{"compound": "pseudomorphic Si0.5Ge0.5 on Si(001)", "system": "Ge atom (bonded to 2 Ge at 2.46 Å and 1 Si at 2.46 Å; 3.6 Å from the defect's centre; 4.7 Å into the Si0.5Ge0.5 from the interface) at a Si vacancy (charge -2; 2.1 Å into the Si0.5Ge0.5 from the interface) in a stack", "method": "r²SCAN ΔSCF on HSE06 geometries", "remark": "atoms' shifts narrowly missed their lab check; one small model of the interface", "Ge 2p BE shift (reference: mean line position inside defect-free Si0.5Ge0.5) [eV]": -0.91}
{"compound": "outward diffusion of H at the Ti(0001) surface", "system": "1.9 H atoms/nm², from its most stable site 2.15 to 4.3 Å deep to that up to 2.15 Å deep, no tunneling", "method": "rev-vdW-DF2 + harmonic transition-state theory", "remark": "this method missed its lab check; magnetic, but relaxed without spin", "common logarithm of the first-order rate constant (s⁻¹) at 200 °C": 7.5, "common logarithm of the first-order rate constant (s⁻¹) at 300 °C": 8.5, "common logarithm of the first-order rate constant (s⁻¹) at 400 °C": 9.2}
{"compound": "β-phase Si3N4 (0001) surface with areal densities of 6.0 NH2/nm² and 6.0 NH/nm²", "system": "band of the antisymmetric Si-C stretch of CH3 bonded to Si (mixed with the rock of CH3 bonded to Si; 2 modes per cell) at the reacting site after the step N-H* + SiMe3Cl → N-SiMe3* + HCl, cell covering 1.5 square nanometres", "method": "GGA-PBEsol", "remark": "not checked against measurements; the product may have lower forms; less sure, as it couples to atoms that were held", "IIR per cell (E ⊥ surface) [km/mol]": 4.7}
{"compound": "near-interface In_Hf in an a-HfO2/a-InGa3Zn2O8 stack", "system": "1.8 Å from interface 1 in a-HfO2, coordinated by 6 O", "method": "HISS", "remark": "one site in one model; a metastable level in HSE06; the same calculation in HSE06 missed its lab check", "thermodynamic transition level ε(0/-1) relative to the valence band maximum of amorphous InGa3Zn2O8 [eV]": 2.03}
{"compound": "CH3N(CH2)CHCH adsorbate on the Co/Si-terminated CoSi2(110) facet", "method": "rev-vdW-DF2", "remark": "this method missed its lab check", "formation energy E_f with respect to gaseous CH4, NH3 and H2 [eV]": 3.52}
{"compound": "diamond-cubic Ge", "space_group": "Fd-3m", "system": "interstitial Cr, at the measured lattice, charge +1, spin 5/2, about Td symmetry", "method": "PBEsol on HSE06 geometries", "total chromium spin population [electrons]": 3.82, "total germanium spin population [electrons]": 1.18}
{"compound": "zinc-blende SiGe", "space_group": "F-43m", "system": "interstitial H next to interstitial O, an ordered alloy, net spin 0 μB at charge +1 and 1 μB at charge 0, in a metastable form at charge +1", "method": "r²SCAN", "remark": "one charge is never the lowest (negative U)", "mass-weighted lattice relaxation ΔQ between the +1 and 0 charge states [amu^½ Å]": 7.32, "maximum atomic displacement between charge states +1 and 0 [angstrom]": 1.05}
{"compound": "CF2 adsorbed on the clean NiO(100) surface", "system": "intact molecule, surface coverage 0.73 nm^-2", "method": "HSE06-D3//r²SCAN+rVV10", "remark": "not checked against measurements; no Hubbard U", "adsorption energy (negative if bound) [eV]": -1.64}
{"compound": "interstitial O near the Al2SiO5/GaN(0001) interface", "system": "interface 2: N-polar GaN (000-1) vs. amorphous Al2SiO5, site 1.3 Å inside the Al2SiO5, bonded to 2 Al + 1 Si when charged +2, to 3 Al when charged -2", "method": "r²SCAN", "remark": "one site in one model; shallow levels aren't counted; includes a wider rearrangement of the stack; the defect moves or rebonds away from this site; its depth differs with its charge", "stable charge state q at EF = EV (GaN) [e]": 0.00, "lowest-energy charge state with the Fermi level at the GaN CBM [e]": -2}
{"compound": "V on W's site in amorphous W39Si23N38", "system": "mean over sites", "method": "RPBE on r²SCAN geometries", "remark": "not checked against measurements; a learned potential made the glass; sites were chosen for an easy hop of the host's atom", "binding energy of the solute–V_W pair at neighbouring sites (positive = bound) [eV]": -0.19, "hopping barrier to a neighbouring vacant W site [eV]": 0.87, "vacancy-hop activation energy relative to W self-diffusion (migration barrier difference minus binding energy) [eV]": -0.23}
{"compound": "luzonite Ga0.75Al0.25As", "space_group": "P-43m", "system": "B_i, ordered alloy", "method": "r²SCAN", "nearest-neighbour B–Ga distance, charge state +1 [angstrom]": 1.97, "nearest-neighbour B–As distance, charge state 0 [angstrom]": 1.92, "nearest-neighbour B–As distance, charge state -1 [angstrom]": 1.94}
{"compound": "amorphous In-Ga-Zn-O (In:Ga:Zn = 2:1:3)", "system": "In atom (bonded to 6 O; 3.69 Å from the defect) at an O vacancy holding two H (charge 0; as two H on metals; the missing O was bonded to 3 In and 1 Zn; nearest metals In at 2.0 Å, In at 2.1 Å, Zn at 2.5 Å, In at 2.6 Å and Zn at 3.2 Å)", "method": "r²SCAN", "remark": "such values missed their lab check, which had only other elements; a learned potential made the glass; the sign means little, as η is near 1", "quadrupole coupling constant C_Q of ¹¹⁵In [MHz]": -184, "quadrupolar asymmetry parameter ηQ": 0.90}